First-principles data

niobium platinum germanide (NbPtGe) (space group Pnma) | DFT (PBEsol) | bulk modulus 215 GPa
MgZn4Se5 (space group P3m1) | r2SCAN+rVV10 | bulk modulus 63 GPa
intermetallic Mg14CdAl (space group P-6m2) | r2SCAN meta-GGA | bulk modulus 43 GPa
Hf2BBi (space group P63/mmc) | DFT (PBEsol) | bulk modulus 120 GPa
L10 TiGa | r2SCAN meta-GGA | bulk modulus 128 GPa
scandium selenide (Sc10Se19) (space group P42/n) | r2SCAN+rVV10 | bulk modulus 86 GPa
intermetallic USn2 (space group Cmmm) | r2SCAN meta-GGA | bulk modulus 65 GPa
strontium gallium oxide (Sr3Ga2O6) (space group P21/c) | r2SCAN meta-GGA | bulk modulus 70 GPa
tantalum vanadium sulfide (Ta2VS6) (space group Cm) | r2SCAN+rVV10 | bulk modulus 49 GPa
intermetallic MoPd4 (space group R-3m) | r2SCAN+rVV10 | bulk modulus 213 GPa
Mg3Ni2Si2 (space group Immm) | r2SCAN meta-GGA | bulk modulus 73 GPa
barium iridium oxide (Ba2IrO4) (space group I4/mmm) | r2SCAN+rVV10 | bulk modulus 134 GPa
intermetallic Mg7Pd2Ga2 (space group C2/m) | r2SCAN meta-GGA | bulk modulus 49 GPa
V3GeN (space group Cmcm) | DFT (PBEsol) | bulk modulus 216 GPa
sodium gallium oxide (NaGaO2) (space group Pna21) | r2SCAN+rVV10 | bulk modulus 83 GPa
barium lanthanum bismuth sulfide (BaLaBi2S6) (space group P21/c) | r2SCAN+rVV10 | bulk modulus 54 GPa